Computed values

* the gas-phase ligand exchange NbCl5 + SiH(CH3)3 → NbHCl4 + SiCl(CH3)3: ωB97X-D3(BJ) Nb-Cl distance (reacting bond in the first reactant) 2.30 Å, Nb-Cl Mayer bond order (reacting bond in the first reactant) 1.13, Hirshfeld charge on the Nb in the first reactant 0.74 e, Si-H distance (reacting bond in the second reactant) 1.49 Å, Si-H Mayer bond order (reacting bond in the second reactant) 0.94, Hirshfeld charge on the Si in the second reactant 0.36 e
* gaseous NbCl3⁻, quartet, anion of: niobium trichloride: ωB97X-D3(BJ) Nb-Cl distance (center to ligand) 2.392 Å, Cl-Nb-Cl angle 120 degrees
* intermediate in the gas-phase formation of NbHCl4 and Al(CH3)2Cl from NbCl5 and AlH(CH3)2 via ligand exchange, singlet state, old and new bonds both present: ωB97X-D3(BJ) Nb-Cl distance (bond that the reaction breaks) 2.58 Å, Nb-Cl Mayer bond order (bond that the reaction breaks) 0.56, Al-H distance (bond that the reaction breaks) 1.75 Å, Al-H Mayer bond order (bond that the reaction breaks) 0.31, Nb-H distance (bond that the reaction forms) 1.84 Å, Nb-H Mayer bond order (bond that the reaction forms) 0.59
* pre-reaction complex of the gas-phase protolysis NbCl5 + CH3OH → Nb(CH3O)Cl4 + HCl, S = 0: ωB97X-D3(BJ) Nb-Cl distance (bond that the reaction breaks) 2.34 Å, Nb-Cl Mayer bond order (bond that the reaction breaks) 1.04, H-O distance (bond that the reaction breaks) 0.97 Å, H-O Mayer bond order (bond that the reaction breaks) 0.93, Nb-O distance (bond that the reaction forms) 2.29 Å, Nb-O Mayer bond order (bond that the reaction forms) 0.32
* gas-phase formation of NbClF4 and BCl2F from NbF5 and BCl3 via ligand exchange: ωB97X-D3(BJ) Nb-Cl distance (new bond in the first product) 2.25 Å, Nb-Cl Mayer bond order (new bond in the first product) 1.12, Hirshfeld charge on the Nb in the first product 1.06 e, B-F distance (new bond in the second product) 1.32 Å, B-F Mayer bond order (new bond in the second product) 1.27, Hirshfeld charge on the B in the second product 0.25 e
* reaction of NbCl5 with HI to form NbCl4I and HCl in the gas phase: ωB97X-D3(BJ) Nb-Cl distance (reacting bond in the first reactant) 2.30 Å, Nb-Cl Mayer bond order (reacting bond in the first reactant) 1.13, Hirshfeld charge on the Nb in the first reactant 0.74 e, H-I distance (reacting bond in the second reactant) 1.61 Å, H-I Mayer bond order (reacting bond in the second reactant) 0.99
* the gas-phase ligand exchange NbCl5 + SiH2I2 → NbCl4I + SiH2ClI: ωB97X-D3(BJ) Nb-Cl distance (reacting bond in the first reactant) 2.30 Å, Nb-Cl Mayer bond order (reacting bond in the first reactant) 1.13, Hirshfeld charge on the Nb in the first reactant 0.74 e, Si-I distance (reacting bond in the second reactant) 2.41 Å, Si-I Mayer bond order (reacting bond in the second reactant) 1.18, Hirshfeld charge on the Si in the second reactant 0.24 e
* gas-phase abstraction reaction of NbCl5 with SiH3 to give NbCl4 and SiH3Cl: ωB97X-D3(BJ) Nb-Cl distance (reacting bond in the first reactant) 2.30 Å, Nb-Cl Mayer bond order (reacting bond in the first reactant) 1.13, Hirshfeld charge on the Nb in the first reactant 0.74 e
* the gas-phase ligand exchange NbBr5 + AlCl3 → NbBr4Cl + AlBrCl2: ωB97X-D3(BJ) Nb-Cl distance (new bond in the first product) 2.30 Å, Nb-Cl Mayer bond order (new bond in the first product) 1.14, Hirshfeld charge on the Nb in the first product 0.63 e, Al-Br distance (new bond in the second product) 2.22 Å, Al-Br Mayer bond order (new bond in the second product) 1.27, Hirshfeld charge on the Al in the second product 0.51 e
* gaseous NbCl2, name: niobium dichloride: ωB97X-D3(BJ) Nb-Cl distance (center to ligand) 2.298 Å, Cl-Nb-Cl angle 162 degrees